Simulation summary

r2SCAN meta-GGA predicts that an O atom (bonded to 2 In and 1 Ga at 1.80 to 2.20 Å) in low-density a-InGaZnO4 (ρ = 5.24 g/cm³) (pristine structure from quench run 7) (remark: such values missed their lab check; a learned potential made the glass) has a ¹⁷O QCC (C_Q) of 4.62 MHz and an electric field gradient asymmetry parameter of 0.71.
r2SCAN meta-GGA gives Lu-doped rocksalt Al0.67Sc0.33N with 4.17% of the cation sites substituted (no applied stress, one SQS realization with cell contents Al30Sc16Lu2N48) (remark: the same calculation in r2SCAN+rVV10 missed its lab check) an energy relative to the wurtzite phase of 158.5 meV per formula unit.
DFT (PBEsol) gives Si randomly substituted for Pd in palladium silicide (P-62m) (concentration 18% on the palladium sublattice, 12.2 per 100 sites overall) (remark: the lattice partly rebuilt itself on relaxing; a cell changed shape, which a film might not allow) a typical nearest-neighbor distance d(Si–Si) of 2.48 Å, a typical interatomic distance from silicon to the closest palladium atom of 2.41 Å and a typical nearest-neighbor distance d(Pd–Pd) of 2.79 Å.
r²SCAN ΔSCF on r²SCAN+rVV10 geometries predicts that a C atom (in C11H21O2; bonded to 4 C; one of 2 alike) of reacted 2,2,6,6-tetramethyl-3,5-heptanedione (enol) (turned into C11H21O2 (with H from the slab, on Si)) on dimerized Si(100) (2×1) with a monolayer of H, one on each dimer atom (adsorbate coverage of 0.42 per nm²) (remark: its lab check passed, but had no case like this; other products may be lower) has a C 1s BE (vs. E_vac of the adsorbate-free surface, one-point calibration to experiment) of 289.53 eV.
optB88-vdW//r²SCAN+rVV10 gives (1-ethyl-1,4-cyclohexadiene)(ethylbenzene)ruthenium adsorbed on a full inhibitor layer of acetylacetone (enol) (bound by Hacac → C5H7O2* + ½ H2; 2.5 per nm²) on clean Ru(0001) (1.57 nm² supercell) (remark: not checked against measurements) an E_ads of the molecule (negative = bound) of -1.24 eV.
PBEsol + non-self-consistent spin-orbit coupling on rescaled r²SCAN geometries predicts that an unsupported (110) film with a thickness of 0.68 nm, made of iridium (Fm-3m) (5-atomic-layer slab, ordered N adsorption on the top side at a coverage of 9.5 × 10¹⁴ atoms/cm², conduction along [001] at 300 K) (remark: not checked against measurements) has a ballistic conductance per unit width at E − EF = -0.2 eV of 6.99 G₀/nm, a ballistic conductance per unit width at E − EF = -0.1 eV of 7.70 G₀/nm, a ballistic conductance per unit width at E − EF = +0.1 eV of 6.59 G₀/nm and a ballistic conductance per unit width at E − EF = +0.2 eV of 6.00 G₀/nm.
transition-state theory on r²SCAN+rVV10 gives the reaction Mo(CO)6 → Mo(CO)5* + CO* at a full inhibitor layer of trimethylamine (bound by NMe3 → C3H8N* + ½ H2; 3.4 per nm²) on clean W(110) (1.48 nm² supercell, gas pressure 10 Pa) (remark: not checked against measurements; from a constrained structure, not a true saddle; other bonds change too; the inhibitors move aside, over an unknown barrier; the top may be a constrained point on the way into the layer; with estimated vibrations) a log10 of the site-normalized net reaction rate in s⁻¹ at 150 °C, with competing channels neglected of -3.7, a log10 of the site-normalized net reaction rate in s⁻¹ at 250 °C, with competing channels neglected of -3.4 and a log10 of the site-normalized net reaction rate in s⁻¹ at 350 °C, with competing channels neglected of -3.2.
r²SCAN ΔSCF on r²SCAN+rVV10 geometries gives a C atom (in C3H7Cl2Si; bonded to 3 H and C) of the adsorbed product of the step O-H* + Si(nPr)Cl3 → O-Si(nPr)Cl2* + HCl on hydroxyl-terminated α-Al2O3(0001) at a bridging OH coverage of 15.3 nm⁻² (adsorbate coverage of 0.73 per nm²) (remark: not checked against measurements; the product may have lower forms) a core-level C 1s binding-energy shift (relative to C bonded to 3 H and C in gaseous Si(nPr)Cl3) of -1.73 eV, an initial-state part of the C 1s shift (relative to C bonded to 3 H and C in gaseous Si(nPr)Cl3) of -0.90 eV and a final-state (screening) part of the C 1s shift (relative to C bonded to 3 H and C in gaseous Si(nPr)Cl3) of -0.83 eV.
r²SCAN on HSE06 geometries gives a Ti interstitial defect in β-silicon nitride (charge +1, spin 3/2, about S6 symmetry, nucleus: N with 3 Si at 1.71 to 1.73 Å, 4.46 Å from the atom with the most spin, mean of 6 alike) (remark: in a test radical the isotropic part was over 25% off the all-electron value) a ¹⁴N isotropic hyperfine coupling constant of 0.54 MHz and an axial part b of the ¹⁴N hyperfine interaction (A∥ = a_iso + 2b) of 0.10 MHz.
RPBE//rev-vdW-DF2 predicts that the reaction Al(CH3)Br2* → AlBr2* + CH3* on Al/Sc-terminated Al3Sc(111) has a reaction barrier measured from the adsorbed reactant of 0.93 eV and a transition-state energy relative to the gas-phase reactant of -0.01 eV.
B2GP-PLYP-D3(BJ)//ωB97X-D3(BJ) gives the reaction SiOF2(g) + e⁻ → SiF2⁺(g) + O⁻(g) + e⁻ (remark: not checked against measurements) a minimum energy thermochemically required for the reaction at 0 K of 14.49 eV.
r2SCAN meta-GGA gives a Ga atom (bonded to 5 O; 3.57 Å from the defect) at interstitial H (charge -1; as a hydroxyl; nearest metals Ga at 2.2 Å, Zn at 2.2 Å, Ga at 2.5 Å, Zn at 2.6 Å and In at 3.1 Å) in a-InGaZnO (In:Ga:Zn = 4:2:3) (remark: not checked against measurements; a learned potential made the glass; metals trap two of the electrons, and in HSE06 such forms are almost never as stable as charge +1; includes a lasting rearrangement of the glass; without the cell's charged background, about 0.2 eV higher per unit of positive charge; with the core hole its sign may differ) a Ga 1s binding energy shift in the initial-state approximation, relative to the Ga mean in the pristine film of 0.06 eV and an initial-state chemical shift of the Ga 1s XPS binding energy from the same atom's defect-free value of -0.08 eV.